At the PBE0-D3(BJ)//ωB97X-D3(BJ) level, the exchange reaction MoO2Br2(g) + AlH3(g) → MoH(O)2Br(g) + AlH2Br(g) (remark: not checked against measurements) shows a reaction enthalpy ΔH_r (298 K) of -25.2 kJ mol⁻¹.
At the r²SCAN-D4//PBE0-D3(BJ) level, the gas-phase reaction Te(OEt)2 → TeH(OEt) + MeCHO (remark: not checked against measurements) shows a ΔrH(298 K) of 51.1 kJ mol⁻¹.
At the PW6B95-D3(BJ)//ωB97X-D3(BJ) level, the gas-phase reaction C6H5NH2 + cyclo[OSiH2OSiH2] → C6H5NHSiH2OSiH2OH (second reactant: a molecular model of a siloxane ring of two Si; surface modeled: silica) (remark: not checked against measurements) shows a reaction enthalpy ΔH_r (298 K) of -91.5 kJ mol⁻¹.
According to RPBE//PBE0-D3(BJ), the gas-phase reaction Rh(EtCp)(CO)2 → Rh(EtCp)(CO) + CO (remark: not checked against measurements; a ground state's spin is unsure) has a heat of reaction, ΔH, at 298 K of 210.8 kJ mol⁻¹.
According to r²SCAN-D4//ωB97X-D3(BJ), the abstraction MoO2Cl2(g) + SiH3(g) → MoO2Cl(g) + SiH3Cl(g) (remark: the same calculation in ωB97M-V missed its lab check on transition metals' reaction enthalpies) has a reaction enthalpy ΔH_r (298 K) of -14.9 kJ mol⁻¹.
At the optB88-vdW//PBE0-D3(BJ) level, the gas-phase reaction Hacac → CH3C(O)CHCCH2 + H2O (Hacac: acetylacetone (enol)) (remark: not checked against measurements) shows a heat of reaction, ΔH, at 298 K of 171.6 kJ mol⁻¹.
According to ωB97M-V//PBE0-D3(BJ), the gas-phase reaction NbCl5 → NbCl4 + Cl (remark: not checked against measurements) has a heat of reaction, ΔH, at 298 K of 267.1 kJ mol⁻¹.
At the ωB97M-V//PBE0-D3(BJ) level, the gas-phase reaction BH2OCH(CH2N(CH3)2)(CH3) → BH2OCH(CH2NCH3)(CH3) + CH3 (remark: not checked against measurements) shows a heat of reaction, ΔH, at 298 K of 301.9 kJ mol⁻¹.
At the ωB97M-V//ωB97X-D3(BJ) level, the gas-phase reaction WO2Cl2 + HI → WO2ClI + HCl (remark: this method missed its lab check on transition metals' reaction enthalpies) shows a reaction enthalpy ΔH_r (298 K) of 7.0 kJ mol⁻¹, a ΔG_r at 1 bar and 100 °C of 5.6 kJ mol⁻¹, a ΔG_r at 1 bar and 200 °C of 5.3 kJ mol⁻¹, a ΔG_r at 1 bar and 300 °C of 5.1 kJ mol⁻¹ and a ΔG_r at 1 bar and 400 °C of 4.9 kJ mol⁻¹.
At the CCSD(T)//PBE0-D3(BJ) level, the gas-phase reaction CHICO → CHI + CO (remark: not checked against measurements; a ground state's spin is unsure) shows a heat of reaction, ΔH, at 298 K of 260.5 kJ mol⁻¹.
At the CCSD(T)//PBE0-D3(BJ) level, the gas-phase reaction CH3CHCCCH2 → CH2CHCCCH2 + H shows a heat of reaction, ΔH, at 298 K of 325.9 kJ mol⁻¹.
At the ωB97M-V//PBE0-D3(BJ) level, the gas-phase reaction AuMe3(PMe3) + H2O → AuMe2(OH)(PMe3) + CH4 (remark: not checked against measurements) shows a ΔrH(298 K) of -29.9 kJ mol⁻¹, a Gibbs energy change on reaction at 298 K and 1 bar of -27 kJ mol⁻¹, a Gibbs energy change on reaction at 500 K and 1 bar of -25 kJ mol⁻¹ and a Gibbs energy change on reaction at 700 K and 1 bar of -23 kJ mol⁻¹.
According to CCSD(T)//PBE0-D3(BJ), the gas-phase reaction MoOBr3 + H2 → Mo(O)HBr2 + HBr (remark: not checked against measurements) has a ΔrH(298 K) of 85.6 kJ mol⁻¹.
According to PBE0-D3(BJ)//ωB97X-D3(BJ), the gas-phase silylation GaF3 + SiH2Cl2 → Ga(SiHCl2)F2 + HF (remark: not checked against measurements) has a reaction enthalpy ΔH_r (298 K) of 33.6 kJ mol⁻¹.
At the PBE0-D3(BJ)//ωB97X-D3(BJ) level, the exchange reaction TiCl4(g) + Si2H6(g) → TiHCl3(g) + SiH3SiH2Cl(g) (remark: not checked against measurements) shows a reaction enthalpy ΔH_r (298 K) of 89.1 kJ mol⁻¹.
At the RPBE//PBE0-D3(BJ) level, the gas-phase reaction RuF3 → RuF2 + F (remark: not checked against measurements; spin-orbit coupling is treated only roughly) shows a heat of reaction, ΔH, at 298 K of 339.5 kJ mol⁻¹.
According to ωB97M(2)//PBE0-D3(BJ), the gas-phase reaction BF3 → BF2 + F (remark: not checked against measurements) has a heat of reaction, ΔH, at 298 K of 705.4 kJ mol⁻¹.
At the r²SCAN-D4//ωB97X-D3(BJ) level, the insertion CuCl(g) + SiCl2(g) → Cu(SiCl3)(g) (remark: the same calculation in ωB97M-V missed its lab check on transition metals' reaction enthalpies) shows a reaction enthalpy ΔH_r (298 K) of -206.6 kJ mol⁻¹.
According to ωB97M-V//ωB97X-D3(BJ), oxygen atom transfer between Ni(CO)3 and N2O to give NiO(CO)3 and N2 in the gas phase (remark: this method missed its lab check on transition metals' reaction enthalpies; a species has a lower, rearranged form) has a reaction enthalpy ΔH_r (298 K) of -21.2 kJ mol⁻¹, a ΔG_r at 1 bar and 100 °C of -30.8 kJ mol⁻¹, a ΔG_r at 1 bar and 200 °C of -33.3 kJ mol⁻¹, a ΔG_r at 1 bar and 300 °C of -35.8 kJ mol⁻¹ and a ΔG_r at 1 bar and 400 °C of -38.5 kJ mol⁻¹.
According to r²SCAN-D4//PBE0-D3(BJ), the gas-phase reaction LaBr3 + NH3 → LaBr2(NH2) + HBr (remark: not checked against measurements) has a ΔrH(298 K) of 121.7 kJ mol⁻¹.
At the PBE0-D3(BJ)//ωB97X-D3(BJ) level, the insertion GaF3(g) + SiCl2(g) → Ga(SiCl2F)F2(g) shows a reaction enthalpy ΔH_r (298 K) of -240.6 kJ mol⁻¹.
According to r²SCAN+rVV10//PBE0-D3(BJ), the gas-phase reaction Ru(dmpd)2 → Ru(CH3C(CH2)CHC(CH2)CH2) + CH3C(CH2)CH2C(CH2)CH3 (dmpd: 2,4-dimethylpentadienyl) (remark: not checked against measurements) has a heat of reaction, ΔH, at 298 K of 425.4 kJ mol⁻¹.
According to r²SCAN-D4//PBE0-D3(BJ), the gas-phase reaction TaCl4(NHEt) → TaCl4(NH2) + C2H4 (remark: not checked against measurements) has a ΔrH(298 K) of 77.4 kJ mol⁻¹.
At the ωB97M-V//ωB97X-D3(BJ) level, the gas-phase reaction SiHCl3 + (CH3)3CNH2 → SiCl3NHC(CH3)3 + H2 shows a reaction enthalpy ΔH_r (298 K) of -68.5 kJ mol⁻¹, a ΔG_r at 1 bar and 100 °C of -49.0 kJ mol⁻¹, a ΔG_r at 1 bar and 200 °C of -43.5 kJ mol⁻¹, a ΔG_r at 1 bar and 300 °C of -38.3 kJ mol⁻¹ and a ΔG_r at 1 bar and 400 °C of -33.3 kJ mol⁻¹.
According to ωB97M-V//ωB97X-D3(BJ), SnCl4 + Si2H6 → Sn(SiH3)Cl3 + SiH3Cl (silylation, gas phase) (remark: not checked against measurements) has a reaction enthalpy ΔH_r (298 K) of -60.3 kJ mol⁻¹, a ΔG_r at 1 bar and 100 °C of -65.9 kJ mol⁻¹, a ΔG_r at 1 bar and 200 °C of -66.7 kJ mol⁻¹, a ΔG_r at 1 bar and 300 °C of -67.3 kJ mol⁻¹ and a ΔG_r at 1 bar and 400 °C of -67.8 kJ mol⁻¹.
According to PW6B95-D3(BJ)//ωB97X-D3(BJ), the gas-phase reaction Al(CH3CH(CH3)O)(CH3)2 + HOSiH2OSiH2OH → Al(OSiH2OSiH2OH)(CH3)2 + CH3CH(CH3)OH (second reactant: a molecular model of a pair of neighbouring silanols; surface modeled: silica) (remark: not checked against measurements; the new group bends back onto the metal, which a surface may not allow) has a reaction enthalpy ΔH_r (298 K) of -83.5 kJ mol⁻¹.
At the PBE0-D3(BJ) level, the gas-phase reaction SiBrI3 → SiBrI + I2 (remark: not checked against measurements) shows a heat of reaction, ΔH, at 298 K of 286.0 kJ mol⁻¹ and an entropy of reaction at 298 K and 1 bar of 172 J/(mol K).
At the PW6B95-D3(BJ)//ωB97X-D3(BJ) level, the gas-phase reaction HF + Si(CH3)(OSiH3)3 → CH4 + SiF(OSiH3)3 (second reactant: a molecular model of a methyl; surface modeled: a low-k organosilicate) (remark: not checked against measurements) shows a reaction enthalpy ΔH_r (298 K) of -146.1 kJ mol⁻¹.
At the r²SCAN-D4//ωB97X-D3(BJ) level, the gas-phase reaction HfCp2Cl2 + Si(OH)2(OSiH3)2 → Hf(OSi(OH)(OSiH3)2)CpCl2 + CpH (second reactant: a molecular model of a geminal silanol; surface modeled: silica) (remark: not checked against measurements) shows a reaction enthalpy ΔH_r (298 K) of -29.5 kJ mol⁻¹.
According to rev-vdW-DF2//PBE0-D3(BJ), the gas-phase reaction CH3CH(OH)CH2NCH2 → CH3CHCHNCH2 + H2O (remark: not checked against measurements) has a heat of reaction, ΔH, at 298 K of 33.3 kJ mol⁻¹.
At the ωB97M(2)//PBE0-D3(BJ) level, the gas-phase reaction Zn(N(CH3)2)(C2H5) → Zn(N(CH3)2) + C2H5 (remark: not checked against measurements) shows a heat of reaction, ΔH, at 298 K of 297.4 kJ mol⁻¹.
At the ωB97M(2)//PBE0-D3(BJ) level, the gas-phase reaction RhF3 + NH3 → RhF2(NH2) + HF (remark: not checked against measurements; a ground state's spin is unsure) shows a ΔrH(298 K) of -59.2 kJ mol⁻¹.